Calculated properties

r2SCAN gives cubic TiCoRhAl [F-43m] a reflectance (450 nm) of 51 %, a reflectance (550 nm) of 50 %, a reflectance (633 nm) of 46 % and a reflectance (650 nm) of 46 %.
r2SCAN predicts that tetragonal NiPd4 [I4/mmm] has a reflectance (450 nm) of 66 %, a reflectance (550 nm) of 69 %, a reflectance (633 nm) of 73 % and a reflectance (650 nm) of 73 %.
r2SCAN predicts that hexagonal Sc3NiCu2Al3 [P-62m] has a reflectance (450 nm) of 53 %, a reflectance (550 nm) of 57 %, a reflectance (633 nm) of 55 % and a reflectance (650 nm) of 55 %.
r2SCAN gives rhombohedral V2ZnC [R3m] a reflectance (450 nm) of 50 %, a reflectance (550 nm) of 54 %, a reflectance (633 nm) of 51 % and a reflectance (650 nm) of 53 %.
r2SCAN gives monoclinic In2Ga [C2/m] a reflectance (450 nm) of 88 %, a reflectance (550 nm) of 87 %, a reflectance (633 nm) of 86 % and a reflectance (650 nm) of 86 %.
r2SCAN gives tetragonal Y3Zn2 [P4/mmm] a reflectance (450 nm) of 50 %, a reflectance (550 nm) of 48 %, a reflectance (633 nm) of 49 % and a reflectance (650 nm) of 49 %.
r²SCAN+rVV10 predicts that orthorhombic FrInTe [Cmcm] has a reflectance (450 nm) of 29 %, a reflectance (550 nm) of 24 %, a reflectance (633 nm) of 20 % and a reflectance (650 nm) of 20 %.
r2SCAN predicts that Ba6Au5Ge [Cmmm] has a reflectance (450 nm) of 29 %, a reflectance (550 nm) of 39 %, a reflectance (633 nm) of 54 % and a reflectance (650 nm) of 56 %.
r2SCAN gives Y2Pt3P [Fmmm] a reflectance (450 nm) of 46 %, a reflectance (550 nm) of 52 %, a reflectance (633 nm) of 56 % and a reflectance (650 nm) of 56 %.
r²SCAN+rVV10 gives monoclinic Y6BiTe5 [C2/m] a reflectance (450 nm) of 25 %, a reflectance (550 nm) of 16 %, a reflectance (633 nm) of 17 % and a reflectance (650 nm) of 20 %.
r2SCAN predicts that tetragonal MgZr4Co5 [P4/mmm] has a reflectance (450 nm) of 50 %, a reflectance (550 nm) of 49 %, a reflectance (633 nm) of 48 % and a reflectance (650 nm) of 48 %.
r2SCAN gives cubic SrScIr4 [F-43m] a reflectance (450 nm) of 74 %, a reflectance (550 nm) of 72 %, a reflectance (633 nm) of 70 % and a reflectance (650 nm) of 70 %.
r²SCAN+U gives tetragonal ScV2O4 [I41/amd] a reflectance (450 nm) of 18 %, a reflectance (550 nm) of 15 %, a reflectance (633 nm) of 13 % and a reflectance (650 nm) of 13 %.
r2SCAN gives monoclinic Mg3IrIn [P21/m] a reflectance (450 nm) of 56 %, a reflectance (550 nm) of 55 %, a reflectance (633 nm) of 55 % and a reflectance (650 nm) of 55 %.
r2SCAN predicts that orthorhombic CoNi2Zn [Cmmm] has a reflectance (450 nm) of 59 %, a reflectance (550 nm) of 63 %, a reflectance (633 nm) of 65 % and a reflectance (650 nm) of 65 %.
r2SCAN predicts that Ca3Ga5 [Cmcm] has a reflectance (450 nm) of 61 %, a reflectance (550 nm) of 55 %, a reflectance (633 nm) of 56 % and a reflectance (650 nm) of 56 %.